First-principles data

## dimerized Ge(100)-(2×1) slab with one Ge–OH and one Ge–H bond per dimer (all Ge–OH on the same side of the row), band of the bend of GeH bonded to three Ge (8 modes per cell), 1.3 nm² cell
DFT (PBEsol) results
intensity-weighted band center in the harmonic approximation: 519 cm⁻¹

## gaseous Al(acac)I2, acac: acetylacetonate
PBE0-D3(BJ) results
total dipole moment: 7.25 D
highest occupied molecular orbital (HOMO) level: -7.00 eV
computed H-L gap: 4.45 eV
zero-point correction: 305.0 kJ mol⁻¹
molar entropy in the standard state at 298 K: 481 J/(mol K)

## a 5-atom Mo cluster on monolayer MoS2, lowest heaped or upright form
r²SCAN+rVV10 results
d_min(Mo-Mo) in the cluster: 2.24 Å
d_min to surface S: 2.28 Å
net atomic charge summed over the cluster, Bader method: 1.72 e
Hirshfeld-partitioned net spin moment on the supported cluster: 1.4 μB
adhesion energy of the cluster to the support, without cluster relaxation energy (positive = attractive): 5.84 eV

## non-crystalline SiO₂ with 4.1 surface OH groups per square nanometer, reaction O-H* + hexyne → O-(hexyne·H)* (hexyne = 3-hexyne), 1.45 nm² cell
optB88-vdW//r²SCAN+rVV10 results
remark: r2SCAN+rVV10 missed its lab check on barriers; one patch of a glass that a learned potential made; the slab has a lower form
activation energy from the adsorbed state: 1.52 eV
apparent barrier (transition state vs. separated reactants): 0.51 eV

## F₂ on mono-Cl-terminated Si(100)-(2×1), both dimer atoms carrying one Cl each, coverage 0.85 per nm², intact
RPBE-D3//r²SCAN+rVV10 results
remark: not checked against measurements; at best metastable, as a reacted form is lower in r2SCAN+rVV10
binding energy to the surface (negative if bound): -0.06 eV

## one Pt atom on free-standing monolayer h-BN with a six-atom hole (one ring) whose 6 rim atoms each carry one H
rev-vdW-DF2 on r²SCAN+rVV10 geometries results
remark: the same calculation in r2SCAN+rVV10 missed its lab check; the highest hop lies on one face, not in the crossing
penetration transition-state energy vs. free atom: -1.42 eV
energy change from an adatom on the pristine sheet to the transition state for crossing the sheet: 0.36 eV

## CuCl on CH₃-covered, Al-terminated θ-CuAl₂(001) (CH₃ coverage 4.1 nm⁻²), 1.46 nm² cell
RPBE//rev-vdW-DF2 results
remark: the same calculation in rev-vdW-DF2 missed its lab check on clean surfaces; the surface itself rearranges; an adsorbed state may be short-lived; it may split as it lands
ΔE_ads (negative for stable adsorption): -2.56 eV
shift in adsorption energy vs. the clean surface (positive if weaker): 0.17 eV

## amorphous In-Ga-Zn oxide (In:Ga:Zn = 1:3:2), In atom (bonded to 5 O; 2.65 Å from the defect) at an O vacancy (charge +2; the missing O was bonded to 1 In and 2 Ga; nearest metals Ga at 2.2 Å, In at 2.6 Å, Ga at 3.0 Å, Zn at 3.4 Å and In at 3.5 Å)
r2SCAN meta-GGA results
remark: such values missed their lab check, which had only other elements; a learned potential made the glass; includes a lasting rearrangement of the glass
¹¹⁵In quadrupolar coupling constant C_Q: 437 MHz
quadrupole asymmetry parameter η: 0.11

## isolated system of one neutral germanium atom and one neutral rubidium atom, lowest electronic state found
scalar-relativistic r²SCAN results
energy of the next electron configuration found above the lowest at 0.3 Å separation: 0.63 eV
energy of the next electron configuration found above the lowest at 0.4 Å separation: 0.35 eV
energy of the next electron configuration found above the lowest at 0.45 Å separation: 0.99 eV
energy of the next electron configuration found above the lowest at 0.5 Å separation: 0.20 eV
energy of the next electron configuration found above the lowest at 0.6 Å separation: 0.34 eV
energy of the next electron configuration found above the lowest at 0.7 Å separation: 0.27 eV

## amorphous InGaZnO4 (cooled at 270 K/ps), O atom (bonded to 1 In, 1 Ga and 2 Zn; 2.99 Å from the defect) at an O vacancy (charge +2; the missing O was bonded to 2 In and 2 Zn; nearest metals Zn at 1.6 Å, Zn at 1.9 Å, In at 2.5 Å, In at 2.6 Å and Ga at 3.0 Å)
HSE06 on r²SCAN geometries results
remark: such values missed their lab check; a learned potential made the glass; includes a lasting rearrangement of the glass
¹⁷O C_Q: -3.27 MHz

## BN (F-43m), W on B's site, with the pure elements as reservoirs
HSE06 hybrid DFT results
remark: a hybrid suits this metal reservoir poorly; not checked against measurements
formation energy with the Fermi level at midgap: 11.65 eV
favoured charge state with the Fermi energy at the middle of the band gap: 1 e
formation energy at the VBM for charge state +2: 7.54 eV
formation energy at the VBM for charge state +1: 8.76 eV
formation energy at the VBM for charge state 0: 12.96 eV
formation energy at the VBM for charge state -1: 18.60 eV

## beta-Si3N4 (P63/m), Al on Si's site, charge -1
r2SCAN meta-GGA results
interatomic separation r(Al-N) for the 4 N atoms closest to Al: 1.83 Å
stretching force constant between aluminum and each of its 4 nearest nitrogen atoms: 12.9 eV/Å²

## beta-gallium oxide, gold on the gallium site, in its lowest form at each charge
HSE06 hybrid DFT results
remark: not checked against measurements
ε(0/+) − E_v: 1.98 eV
∂(ε(+1/0) − E_VBM)/∂P: 17 meV/GPa
pressure dependence of the (+1/0) level depth below E_C, d(E_C − E_T)/dP: 30 meV/GPa

## the gas-phase ion-pair formation e⁻ + CF3CO → CF3C⁺ (rearranged) + O⁻ + e⁻, parent molecule: trifluoroacetyl radical
B2GP-PLYP-D3(BJ)//ωB97X-D3(BJ) results
remark: not checked against measurements
thermochemical threshold E_th(0 K): 15.15 eV

## breakup of the free negative ion PBr₂⁻ into PBr⁻ and Br fragments
ωB97M-V//ωB97X-D3(BJ) results
remark: not checked against measurements
energy change on dissociation at 0 K: 3.20 eV

## metal-insulator-metal stack of amorphous HfO₂ and amorphous SiO₂ with TiN(001) electrodes (oxygen excess of 1.7 nm⁻²), added O atom (bonded to 1 Ti at 1.70 Å and 1 Si at 1.81 Å with an angle of 160°; 2.0 Å into the amorphous SiO2 from the electrode's outer plane) at interstitial O (2.0 Å into the amorphous SiO2 from the electrode's outer plane) in a stack
r2SCAN meta-GGA results
remark: one small model of the interface
ground-state net Bader charge on the oxygen atom: -1.18 e
increase in electron population on the core-hole atom from states within about 1 eV of the Fermi energy: -0.01